Computed values

crystal & symmetry & case & experiment & method & remark & electron affinity [eV] \\
\hline
SnO & Pmn21 & sheet, 4 layers & SnO (P4/nmm): electron affinity = 3.8 eV (printed film about 4 nm thick, UPS) & PBE+D3(BJ) & - & 3.36 \\
(100) α-CdSO4 surface & - & 13.2 Å film & - & GGA-PBE & - & 4.82 \\
AlSe & No. 12 & 2D slab, 3 layers & - & LDA & - & 3.86 \\
(11-20) GaInPAs surface & No. 156 & 6.2 Å film & - & PBE+D3 & - & 4.31 \\
(010) Ta2O5 surface & No. 65 & 19.5 Å film & Ta2O5 (phase not stated): electron affinity = 3.3 eV & GGA-PBEsol & - & 4.71 \\
Ge4H & - & sheet & - & revPBE+D3(BJ) & - & 4.16 \\
(100) SnTiSr2O6 surface & No. 87 & 11.2 Å film & - & r²SCAN & - & 3.37 \\
Bi3SbTe6 & No. 8 & 2D slab, 1 layer & - & r²SCAN & doubtful & 4.22 \\